DFT results

- Al2Y6As7 [R-3, #148]: r²SCAN crystal density 5.16 g/cm^3, energy relative to the most stable decomposition products 88 meV atom⁻¹, cohesion energy 4.91 eV atom⁻¹, Fermi-level density of states 0.16 per eV per atom
- FeAg7O2 [R-3m]: r²SCAN largest atomic magnetic moment 3.78 μ_B, magnetisation μ_0M 0.00 T, unsigned degree of spin polarisation at E_F 0.0 %, energetic preference for ferromagnetism over the lowest-lying alternative ordering -72 meV per magnetic atom